CoFeTi2Sb2 in I-42d, tetragonal, neutral carbon interstitial (C_{i}), 24-atom supercell / DFT (LDA) / electronic density of states near the Fermi level (within about 0.4 eV): 0.406 states/eV per atom / net spin magnetic moment per cell: 0.000 μ_B / max. atomic spin moment m_s: 0.000 μ_B
In8Au5Sb2 in Cm, monoclinic, neutral vacant indium site (VIn) (site 3 of 8), 45-atom supercell / DFT-PBEsol (remark: doubtful) / electronic density of states near the Fermi level (within about 0.4 eV): 0.347 states/eV per atom
AgCu5Sn2 in Pmm2, Sb substituting for Sn (site 2 of 2), 25% Sb / HSE03 / electronic density of states near the Fermi level (within about 0.4 eV): 0.201 states/eV per atom
4Hb-TaS2, palladium-for-tantalum substitution (PdTa) (site 1 of 2), sublattice concentration 1/12 / HSE06+D3(BJ) / electronic density of states near the Fermi level (within about 0.4 eV): 0.383 states/eV per atom